Relaxed structures from a DFT study of these cases:
- an O vacancy with added 2 H near the interface of amorphous HfO2 on amorphous InGa3Zn2O8
- an O vacancy near the interface of amorphous HfO2 on amorphous InGa3Zn2O8

They can include metastable forms and reference structures, such as a clean host or a free molecule. Learned potentials proposed many of the starting structures, and made any amorphous part.

A periodic cell (Ga30H2Hf40In10O159Zn20, charge +2), relaxed in r2SCAN:
261
Lattice="11 0 0 0 11 0 0 0 25.96" pbc="T T T"
O 6.313 8.383 0.011
Ga 0.872 4.835 0.213
O 0.621 1.306 0.346
Ga 1.823 9.334 0.544
O 4.512 5.729 0.735
O 4.277 10.977 0.654
O 0.611 7.974 0.774
O 10.271 5.813 0.949
O 3.465 8.451 0.913
Zn 4.762 1.878 0.987
In 9.713 2.435 1.07
O 7.693 9.95 1.348
Zn 7.271 0.849 1.725
O 1.835 5.488 1.704
O 7.19 5.872 1.707
Zn 7.097 7.965 1.794
In 9.783 9.829 1.835
O 1.021 10.341 1.916
Ga 1.391 1.285 2.099
O 6.214 2.613 2.139
Zn 5.721 4.573 2.089
Ga 4.501 9.762 2.089
O 3.148 2.011 2.167
Ga 0.505 6.767 2.274
O 9.082 7.783 2.317
O 0.582 3.022 2.356
O 9.333 0.868 2.464
O 8.889 3.711 2.544
Ga 8.905 5.591 2.521
In 3.459 6.76 2.468
Zn 2.645 3.824 2.698
O 5.231 8.066 2.852
O 5.762 0.05 2.979
O 1.694 7.857 3.167
O 4.248 4.89 3.378
O 3.339 10.153 3.47
Zn 7.553 2.855 3.617
O 10.591 5.782 3.563
Zn 4.043 0.999 3.688
Ga 1.497 9.668 3.721
Ga 0.178 4.056 3.865
O 1.173 0.752 4.041
O 10.305 9.653 4
O 8.173 6.057 4.273
In 10.087 0.812 4.489
In 9.072 7.947 4.471
Ga 6.752 10.641 4.452
O 1.906 4.234 4.569
Ga 5.461 7.879 4.694
O 7.112 8.877 4.675
O 8.022 0.968 4.927
O 3.454 6.881 4.865
O 10.237 2.966 5.014
O 6.614 3.553 5.095
Ga 3.468 5.036 5.158
O 3.695 1.941 5.267
Ga 7.207 5.193 5.524
O 1.624 9.35 5.594
O 5.881 6.429 5.702
O 5.886 0.215 5.974
In 1.907 1.227 5.999
Zn 5.07 2.888 6.143
Ga 2.745 8.029 6.087
O 4.566 8.682 6.325
O 9.729 7.91 6.448
O 10.817 0.353 6.55
Zn 10.988 9.351 6.634
Ga 7.463 1.088 6.749
Ga 10.464 3.391 6.777
O 4.096 4.522 6.84
Ga 4.734 10.369 7.09
O 1.082 2.668 7.289
O 10.52 5.139 7.284
O 7.909 5.212 7.266
O 3.038 0.021 7.406
Zn 5.632 7.234 7.388
O 6.318 2.311 7.547
O 9.12 2.315 7.572
Ga 9.127 6.607 7.588
O 2.044 7.439 7.689
O 8.328 10.77 7.806
Ga 9.953 0.634 8.23
Zn 0.936 5.893 8.214
O 7.379 7.651 8.239
In 7.702 3.59 8.604
O 0.365 9.866 8.644
O 5.766 10.385 8.605
Ga 4.218 4.651 8.759
Ga 7.438 9.432 8.846
O 4.567 6.629 8.895
Ga 2.19 10.332 8.892
Zn 1.769 2.658 8.995
Zn 5.472 1.468 9.133
O 3.787 2.85 9.117
O 10.195 6.909 9.181
Ga 2.85 7.393 9.415
O 2.372 5.473 9.561
O 3.458 9.172 9.588
O 6.049 4.589 9.662
O 1.939 0.768 9.975
O 7.193 1.997 10.006
Ga 10.699 8.702 9.964
O 9.929 1.061 10.095
In 6.389 6.67 10.117
O 8.937 9.347 10.117
O 8.862 4.15 10.417
O 6.432 8.84 10.511
Ga 9.58 5.867 10.643
O 1.315 7.869 10.555
Ga 4.86 9.873 10.694
O 4.868 0.697 10.794
O 1.191 3.15 10.764
Ga 8.283 0.908 10.997
In 3.323 2.007 11.132
Zn 0.515 0.454 11.197
O 8.184 6.852 11.187
Zn 7.165 3.462 11.379
Ga 1.885 4.852 11.36
O 3.594 4.044 11.621
O 0.004 5.301 11.634
Ga 7.986 8.784 11.688
O 0.057 9.634 11.848
In 10.266 3.095 11.885
O 5.255 6.614 11.9
O 7.748 10.662 12.223
Ga 4.95 4.944 12.351
Ga 1.116 8.076 12.442
O 4.5 9.335 12.42
O 8.196 2.134 12.479
H 6.164 3.914 12.636
O 2.107 6.374 12.742
O 2.879 1.047 12.907
O 0.031 1.362 12.891
Zn 5.744 8.055 13.181
O 1.449 3.802 13.384
O 10.603 7.41 13.366
O 7.641 8.249 13.4
Zn 10.286 10.405 13.447
Zn 3.419 10.295 13.582
O 9.714 4.14 13.652
Hf 0.223 5.499 13.796
H 3.186 4.556 13.951
O 2.103 8.678 14.008
Hf 7.389 0.795 14.063
Hf 1.673 2.005 14.135
O 4.046 5.031 14.123
Hf 3.115 7.034 14.626
Zn 9.019 7.549 14.552
O 8.832 10.669 14.753
O 5.666 1.855 14.855
O 4.987 7.684 14.936
O 6.86 4.611 14.957
O 0.314 10.59 15.07
O 6.112 10.41 15.203
O 8.494 2.11 15.283
O 1.639 5.77 15.282
Hf 5.136 3.677 15.386
O 3.022 10.842 15.412
O 3.11 2.896 15.501
Hf 8.699 4.146 15.46
O 9.973 5.857 15.488
O 0.634 1.945 15.861
Hf 9.935 0.845 16.098
O 8.022 7.769 16.206
Hf 1.483 9.453 16.189
Hf 4.723 0.465 16.317
Hf 6.218 8.664 16.375
O 2.723 7.764 16.525
O 10.923 8.049 16.723
O 10.959 4.036 16.985
Hf 0.539 6.084 16.988
Hf 1.835 2.979 17.223
O 5.357 4.035 17.259
O 8.303 4.424 17.433
O 4.756 9.732 17.461
O 10.035 10.399 17.542
O 5.478 7.18 17.634
O 6.021 1.173 17.707
Hf 9.117 8.512 17.823
O 3.5 1.795 17.881
O 9.493 1.859 17.867
O 2.103 10.123 17.903
O 2.13 4.882 17.955
O 7.368 9.618 17.956
Hf 6.793 5.646 18.105
Hf 3.621 8.082 18.426
O 1.024 1.759 18.653
Hf 9.978 3.683 18.783
O 10.674 5.802 18.83
O 8.155 6.914 18.807
Hf 5.252 2.761 18.923
O 1.661 7.573 19.024
Hf 10.163 0.504 19.26
Hf 6.572 0.009 19.356
Hf 2.683 0.486 19.367
O 6.053 4.709 19.625
O 10.111 8.414 19.591
O 3.812 6.417 19.658
O 6.965 2.098 19.865
Hf 1.767 5.666 19.89
O 4.674 0.925 20.015
O 3.447 9.44 20.013
O 8.704 4.552 20.064
O 0.657 3.954 20.223
O 0.809 10.755 20.204
O 8.469 10.812 20.155
O 9.832 2.153 20.462
O 4.126 3.414 20.473
Hf 9.456 6.461 20.461
Hf 0.896 8.761 20.572
O 6.224 9.776 20.986
O 2.352 1.621 21.145
Hf 4.689 5.302 21.258
O 0.39 6.764 21.274
Hf 7.648 3.304 21.351
O 8.121 7.673 21.391
Hf 0.557 2.381 21.508
O 2.616 5.558 21.732
Hf 4.408 9.042 21.861
Hf 8.177 9.619 21.875
O 5.314 7.174 22.004
O 10.319 9.467 21.976
Hf 4.191 2.01 22.067
O 6.601 4.881 22.081
O 2.323 8.411 22.09
O 9.105 5.548 22.365
O 6.217 2.155 22.507
O 4.214 10.952 22.517
O 4.211 3.978 22.94
O 8.687 2.804 23.002
Hf 7.245 6.65 22.955
O 0.471 3.517 23.116
Hf 1.646 6.746 23.09
O 0.433 0.959 23.206
O 7.257 8.688 23.534
O 8.721 10.755 23.53
Hf 10.725 10.168 23.792
Hf 9.63 4.402 23.933
O 3.17 1.7 24.029
O 0.343 8.189 23.96
O 4.295 8.909 24.008
Hf 7.094 2.182 24.422
O 3.128 6.361 24.392
O 0.33 5.78 24.518
O 5.819 5.968 24.491
Hf 1.26 2.189 24.649
Hf 3.923 10.84 24.559
O 6.065 0.289 24.669
O 8.56 6.43 24.659
Hf 4.141 4.484 24.84
O 1.904 10.262 24.93
O 8.045 3.867 25.159
Hf 7.515 9.973 25.179
O 5.416 2.988 25.407
Hf 10.213 7.351 25.402
Hf 4.658 7.459 25.369
O 10.688 3.482 25.524
O 2.334 3.816 25.49
O 9.634 9.395 25.542
Zn 7.215 5.46 25.818
O 8.191 1.217 25.886

A periodic cell (Ga30H2Hf40In10O159Zn20, charge +4), relaxed in r2SCAN:
261
Lattice="11 0 0 0 11 0 0 0 25.96" pbc="T T T"
O 6.324 8.387 0.03
Ga 0.863 4.843 0.219
O 0.584 1.319 0.364
Ga 1.81 9.347 0.554
O 4.518 5.734 0.743
O 4.288 10.991 0.661
O 0.501 8.073 0.86
O 3.452 8.457 0.906
Zn 4.742 1.899 0.977
O 10.268 5.841 0.977
In 9.7 2.437 1.076
O 7.646 9.963 1.357
Zn 7.234 0.845 1.732
O 1.84 5.514 1.695
O 7.182 5.871 1.709
Zn 7.087 7.96 1.781
In 9.811 9.813 1.817
O 1.06 10.379 1.935
Ga 1.389 1.306 2.108
O 6.227 2.606 2.138
Zn 5.717 4.575 2.112
Ga 4.496 9.773 2.087
O 3.147 2.036 2.169
Ga 0.532 6.777 2.292
O 8.981 7.808 2.318
O 0.578 3.049 2.374
O 9.303 0.847 2.454
O 8.879 3.722 2.546
Ga 8.906 5.609 2.529
In 3.482 6.769 2.467
Zn 2.629 3.846 2.706
O 5.24 8.088 2.85
O 5.778 0.078 2.987
O 1.731 7.876 3.161
O 4.241 4.893 3.384
O 3.365 10.174 3.49
Zn 7.574 2.846 3.649
O 10.591 5.814 3.575
Zn 4.05 1.026 3.688
Ga 1.515 9.685 3.728
Ga 0.168 4.078 3.893
O 1.163 0.77 4.047
O 10.303 9.639 3.967
O 8.17 6.066 4.274
In 10.076 0.798 4.49
In 9.043 7.965 4.49
Ga 6.736 10.66 4.489
O 1.902 4.26 4.575
Ga 5.444 7.899 4.709
O 7.093 8.898 4.697
O 8.007 1.002 4.921
O 3.463 6.904 4.867
O 10.219 2.973 5.018
O 6.59 3.586 5.07
Ga 3.467 5.059 5.175
O 3.692 1.967 5.262
Ga 7.205 5.212 5.537
O 1.622 9.361 5.592
O 5.869 6.441 5.705
O 5.882 0.239 6.013
In 1.893 1.254 5.99
Zn 5.068 2.921 6.137
Ga 2.742 8.041 6.099
O 4.558 8.707 6.347
O 9.725 7.917 6.45
O 10.786 0.34 6.539
Zn 10.993 9.338 6.644
Ga 7.474 1.144 6.756
Ga 10.427 3.398 6.789
O 4.065 4.522 6.856
Ga 4.71 10.396 7.113
O 1.049 2.662 7.291
O 10.495 5.141 7.301
O 7.903 5.226 7.271
O 3.01 0.057 7.396
Zn 5.628 7.234 7.399
O 6.323 2.365 7.538
O 9.083 2.313 7.574
Ga 9.108 6.63 7.605
O 2.004 7.445 7.678
O 8.281 10.788 7.811
Ga 9.932 0.617 8.22
Zn 0.916 5.886 8.221
O 7.377 7.684 8.221
In 7.69 3.622 8.646
O 0.328 9.88 8.655
O 5.689 10.472 8.684
Ga 4.207 4.67 8.776
Ga 7.424 9.453 8.849
O 4.542 6.669 8.897
Ga 2.141 10.355 8.863
Zn 1.757 2.667 8.981
Zn 5.437 1.567 9.105
O 3.799 2.826 9.158
O 10.171 6.936 9.199
Ga 2.819 7.385 9.398
O 2.367 5.456 9.544
O 3.412 9.183 9.521
O 6.011 4.62 9.587
O 1.982 0.764 9.997
Ga 10.682 8.71 10
O 9.924 1.065 10.066
O 7.109 2.041 10.088
In 6.377 6.645 10.126
O 8.911 9.407 10.146
O 8.836 4.179 10.432
O 6.413 8.82 10.457
O 1.321 7.858 10.559
Ga 4.823 9.778 10.587
Ga 9.561 5.887 10.67
O 1.223 3.165 10.758
O 4.854 0.698 10.88
Ga 8.301 0.944 10.985
Zn 0.505 0.453 11.17
In 3.221 2.118 11.18
O 8.168 6.894 11.197
Ga 1.884 4.896 11.383
H 5.592 0.768 11.506
Zn 7.248 3.518 11.49
O 3.604 4.117 11.642
O 10.994 5.311 11.637
Ga 7.93 8.841 11.676
O 0.06 9.62 11.826
O 5.241 6.665 11.888
In 10.335 3.111 12.005
O 7.483 10.762 12.152
O 4.497 9.391 12.35
O 8.321 2.136 12.476
Ga 4.886 5.037 12.494
Ga 1.13 8.066 12.456
H 6.177 4 12.632
O 2.098 6.356 12.758
O 2.959 1.079 12.928
O 0.092 1.303 12.889
Zn 5.702 8.089 13.175
O 1.284 3.749 13.34
O 10.591 7.429 13.377
O 7.612 8.325 13.39
Zn 10.36 10.412 13.451
Zn 3.399 10.262 13.577
O 9.637 4.221 13.68
Hf 0.201 5.517 13.823
O 2.134 8.644 14.004
Hf 7.396 0.841 14.077
Hf 1.733 2.038 14.161
O 4.297 5.228 14.242
Zn 9.006 7.586 14.546
Hf 3.151 6.923 14.636
O 8.856 10.683 14.68
O 5.675 1.936 14.805
O 4.927 7.891 14.934
O 0.318 10.549 15.107
O 6.944 4.676 15.182
O 6.146 10.504 15.228
O 8.522 2.114 15.295
O 1.62 5.724 15.295
Hf 5.14 3.788 15.369
O 3.041 10.831 15.403
O 3.124 2.875 15.521
O 9.982 5.899 15.538
Hf 8.776 4.144 15.567
O 0.635 1.942 15.846
Hf 9.946 0.825 16.088
O 8.005 7.825 16.183
Hf 1.529 9.414 16.159
Hf 4.717 0.575 16.277
Hf 6.195 8.74 16.369
O 2.706 7.688 16.547
O 10.938 8.065 16.752
O 10.946 4.042 16.989
Hf 0.563 6.114 17
Hf 1.828 2.981 17.221
O 5.279 4.086 17.282
O 8.326 4.4 17.547
O 4.756 9.805 17.475
O 9.991 10.398 17.549
O 5.456 7.23 17.622
O 6.02 1.216 17.698
Hf 9.104 8.508 17.818
O 3.492 1.795 17.882
O 9.512 1.864 17.86
O 2.129 10.059 17.904
O 2.13 4.868 17.979
Hf 6.765 5.655 18.038
O 7.363 9.629 17.976
Hf 3.621 8.133 18.395
O 1.027 1.744 18.647
Hf 9.97 3.687 18.796
O 8.153 6.895 18.788
Hf 5.237 2.784 18.907
O 10.696 5.794 18.857
O 1.676 7.56 19.052
Hf 10.151 0.504 19.249
Hf 6.549 0.018 19.333
Hf 2.675 0.477 19.35
O 6.075 4.746 19.612
O 10.11 8.411 19.6
O 3.83 6.435 19.66
O 6.945 2.108 19.87
Hf 1.763 5.642 19.889
O 4.656 0.94 20.018
O 3.43 9.444 20.036
O 8.749 4.554 20.148
O 0.798 10.75 20.197
O 8.45 10.824 20.154
O 0.675 3.942 20.258
O 9.822 2.147 20.468
O 4.125 3.439 20.469
Hf 9.457 6.478 20.463
Hf 0.903 8.762 20.566
O 6.21 9.789 20.985
O 2.339 1.615 21.142
Hf 4.723 5.317 21.248
Hf 7.647 3.296 21.339
O 0.397 6.763 21.297
O 8.1 7.688 21.383
Hf 0.542 2.368 21.515
O 2.662 5.604 21.733
Hf 4.409 9.056 21.856
Hf 8.164 9.635 21.85
Hf 4.169 2.008 22.039
O 5.317 7.186 22.017
O 10.306 9.467 21.991
O 6.615 4.887 22.087
O 2.31 8.431 22.119
O 9.118 5.614 22.417
O 6.191 2.175 22.526
O 4.204 10.962 22.523
O 4.199 3.995 22.934
O 8.675 2.812 23.007
Hf 7.247 6.661 22.957
O 0.46 3.515 23.133
Hf 1.626 6.776 23.094
O 0.419 0.962 23.223
O 7.242 8.702 23.538
O 8.694 10.777 23.526
Hf 10.704 10.176 23.792
Hf 9.627 4.399 23.932
O 3.155 1.717 24.029
O 0.349 8.208 24.005
O 4.298 8.924 24.021
Hf 7.068 2.191 24.412
O 3.112 6.372 24.415
O 0.321 5.798 24.543
O 5.806 5.978 24.493
Hf 3.907 10.858 24.556
O 6.051 0.307 24.664
Hf 1.247 2.194 24.656
O 8.529 6.455 24.702
Hf 4.12 4.494 24.841
O 1.895 10.288 24.95
Hf 7.5 9.984 25.144
O 8.044 3.857 25.177
O 5.404 3.005 25.41
Hf 10.19 7.352 25.415
Hf 4.639 7.465 25.355
O 10.677 3.498 25.543
O 2.324 3.819 25.503
O 9.59 9.412 25.546
Zn 7.189 5.443 25.817
O 8.146 1.203 25.925

A periodic cell (Ga30H2Hf40In10O159Zn20), relaxed in r2SCAN:
261
Lattice="11 0 0 0 11 0 0 0 25.96" pbc="T T T"
Ga 0.859 4.831 0.226
O 0.631 1.316 0.334
Ga 1.825 9.337 0.541
O 4.274 10.988 0.632
O 4.503 5.74 0.696
O 0.639 7.952 0.74
O 10.268 5.807 0.937
O 3.472 8.465 0.893
Zn 4.774 1.884 1.002
In 9.714 2.446 1.08
O 7.69 9.966 1.324
Zn 7.283 0.86 1.736
O 1.84 5.497 1.691
O 7.178 5.879 1.704
Zn 7.096 7.981 1.804
In 9.781 9.843 1.839
O 1.015 10.345 1.891
Ga 1.392 1.294 2.102
O 3.15 2.025 2.147
O 6.24 2.606 2.123
Ga 4.506 9.774 2.083
Zn 5.774 4.555 2.175
O 0.577 3.044 2.332
Ga 0.511 6.775 2.268
O 9.09 7.793 2.278
O 9.33 0.878 2.457
O 8.872 3.722 2.531
Ga 8.9 5.599 2.522
In 3.466 6.77 2.477
Zn 2.66 3.832 2.699
O 5.236 8.077 2.834
O 5.755 0.054 2.969
O 1.698 7.873 3.14
O 4.255 4.907 3.361
O 3.325 10.166 3.44
O 10.593 5.791 3.549
Zn 4.038 1.002 3.691
Zn 7.598 2.804 3.653
Ga 1.488 9.678 3.721
Ga 0.186 4.066 3.867
O 1.18 0.767 4.015
O 10.327 9.656 3.974
O 8.166 6.083 4.247
In 10.097 0.812 4.506
O 1.918 4.255 4.543
In 9.089 7.959 4.472
Ga 6.752 10.661 4.452
O 7.127 8.893 4.635
Ga 5.471 7.902 4.692
O 8.014 1.013 4.903
O 3.451 6.894 4.852
O 10.234 2.982 5.007
O 6.57 3.598 5.025
O 3.701 1.969 5.248
Ga 3.479 5.049 5.164
Ga 7.212 5.207 5.508
O 1.639 9.354 5.588
O 5.885 6.447 5.694
O 5.906 0.215 5.989
In 1.921 1.238 6.005
Zn 5.082 2.904 6.138
Ga 2.76 8.034 6.102
O 4.58 8.696 6.321
O 9.745 7.93 6.446
O 10.838 0.358 6.539
Zn 0.018 9.354 6.664
Ga 7.483 1.102 6.759
Ga 10.473 3.409 6.779
O 4.096 4.528 6.84
Ga 4.751 10.375 7.114
O 7.928 5.216 7.234
O 1.1 2.697 7.289
O 10.545 5.168 7.251
O 3.059 0.048 7.42
Zn 5.664 7.249 7.391
O 6.332 2.334 7.537
O 9.131 2.325 7.571
Ga 9.149 6.61 7.581
O 2.053 7.443 7.701
O 8.347 10.78 7.814
Ga 9.976 0.652 8.231
Zn 0.966 5.872 8.221
O 7.407 7.653 8.251
In 7.72 3.617 8.608
O 5.783 10.393 8.636
O 0.387 9.876 8.667
Ga 4.237 4.665 8.761
O 4.584 6.641 8.887
Ga 7.469 9.434 8.859
Ga 2.213 10.348 8.903
Zn 1.781 2.658 9.003
Zn 5.474 1.508 9.131
O 3.799 2.864 9.137
O 10.213 6.9 9.19
Ga 2.875 7.396 9.425
O 2.396 5.471 9.584
O 3.48 9.178 9.581
O 6.062 4.595 9.654
O 1.989 0.759 10.038
O 7.193 2.027 10.019
Ga 10.724 8.673 9.961
O 9.934 1.086 10.118
In 6.398 6.659 10.129
O 8.964 9.344 10.145
O 8.882 4.142 10.452
O 6.448 8.834 10.527
Ga 9.588 5.862 10.647
O 1.348 7.856 10.58
Ga 4.889 9.903 10.652
O 4.901 0.727 10.809
O 1.23 3.147 10.79
Ga 8.273 0.913 10.981
Zn 0.492 0.416 11.155
In 3.358 2.043 11.151
O 8.196 6.845 11.232
Zn 7.167 3.489 11.399
Ga 1.911 4.86 11.383
O 3.606 4.068 11.707
O 0.019 5.318 11.656
Ga 7.994 8.761 11.697
In 10.301 3.076 11.901
O 5.225 6.651 11.885
O 0.092 9.614 11.869
O 7.73 10.655 12.216
O 4.482 9.393 12.388
O 8.211 2.109 12.497
Ga 4.909 5.016 12.481
Ga 1.138 8.059 12.461
H 6.2 4.022 12.647
O 2.116 6.365 12.789
O 0.139 1.299 12.909
O 3.209 1.24 13.095
Zn 5.691 8.082 13.149
O 1.333 3.781 13.374
O 10.608 7.42 13.408
O 7.594 8.276 13.429
Zn 10.352 10.372 13.457
Zn 3.412 10.283 13.589
O 9.684 4.128 13.682
Hf 0.201 5.491 13.804
H 4.704 1.673 13.903
Hf 7.43 0.744 14
O 2.115 8.654 14.049
Hf 1.699 2.053 14.125
O 4.306 5.257 14.265
O 5.47 1.922 14.504
Zn 8.99 7.536 14.529
Hf 3.134 6.94 14.637
O 8.855 10.631 14.716
O 4.925 7.897 14.943
O 6.912 4.53 15.092
O 0.291 10.53 15.135
O 8.455 2.049 15.294
O 1.605 5.742 15.303
O 6.103 10.549 15.27
Hf 5.054 3.808 15.367
O 3.003 10.828 15.41
Hf 8.751 4.083 15.521
O 9.947 5.856 15.519
O 3.102 2.916 15.55
O 0.624 1.936 15.838
Hf 9.933 0.81 16.091
O 8.002 7.785 16.2
Hf 1.51 9.396 16.168
Hf 6.218 8.701 16.338
Hf 4.635 0.428 16.427
O 2.718 7.69 16.568
O 10.915 8.043 16.755
O 10.921 4.016 16.985
Hf 0.515 6.079 16.985
Hf 1.804 2.97 17.22
O 5.266 4.107 17.27
O 8.297 4.399 17.5
O 4.756 9.762 17.517
O 5.481 7.223 17.612
O 9.992 10.391 17.557
O 6.021 1.248 17.66
Hf 9.099 8.505 17.825
O 3.479 1.772 17.881
O 9.497 1.852 17.859
O 2.124 10.103 17.887
O 2.097 4.86 17.965
O 7.358 9.639 17.956
Hf 6.77 5.649 18.069
Hf 3.608 8.059 18.434
O 1.016 1.727 18.649
Hf 9.955 3.678 18.8
O 10.663 5.787 18.843
O 8.141 6.902 18.797
Hf 5.24 2.791 18.905
O 1.651 7.567 19.05
Hf 6.564 0.03 19.34
Hf 10.159 0.499 19.254
Hf 2.67 0.466 19.378
O 6.065 4.721 19.615
O 3.807 6.394 19.636
O 10.095 8.409 19.594
O 6.953 2.113 19.846
Hf 1.748 5.653 19.89
O 4.67 0.929 19.984
O 3.43 9.436 20.021
O 8.719 4.548 20.113
O 0.656 3.936 20.225
O 0.803 10.74 20.203
O 8.455 10.828 20.152
O 9.825 2.142 20.459
O 4.124 3.422 20.469
Hf 9.44 6.466 20.467
Hf 0.883 8.75 20.586
O 6.213 9.797 20.967
O 2.346 1.622 21.138
Hf 4.682 5.31 21.262
O 0.375 6.755 21.279
Hf 7.622 3.307 21.351
O 8.095 7.683 21.372
Hf 0.543 2.371 21.514
O 2.609 5.565 21.725
Hf 4.4 9.052 21.862
Hf 8.166 9.626 21.866
O 5.302 7.185 21.982
O 10.307 9.464 21.97
Hf 4.179 2.024 22.072
O 6.593 4.891 22.076
O 2.311 8.412 22.096
O 9.096 5.591 22.384
O 6.204 2.155 22.495
O 4.205 10.965 22.504
O 4.206 3.99 22.938
O 8.677 2.821 22.989
Hf 7.243 6.662 22.961
O 0.456 3.524 23.103
Hf 1.631 6.742 23.098
O 0.423 0.961 23.2
O 7.25 8.698 23.517
O 8.719 10.76 23.514
Hf 10.721 10.163 23.793
Hf 9.615 4.417 23.939
O 0.325 8.184 23.947
O 3.157 1.705 24.013
O 4.294 8.92 23.997
Hf 7.084 2.187 24.421
O 3.127 6.375 24.372
O 0.315 5.78 24.512
O 5.817 5.98 24.467
O 6.058 0.292 24.644
Hf 1.25 2.199 24.645
Hf 3.911 10.846 24.556
O 8.544 6.438 24.669
Hf 4.138 4.498 24.856
O 1.893 10.256 24.91
O 8.026 3.881 25.145
Hf 7.513 9.989 25.175
O 5.406 2.987 25.386
Hf 10.203 7.356 25.413
Hf 4.658 7.468 25.373
O 10.674 3.481 25.511
O 2.321 3.828 25.469
O 9.633 9.4 25.523
Zn 7.188 5.464 25.824
O 8.192 1.218 25.855
O 6.321 8.385 25.952
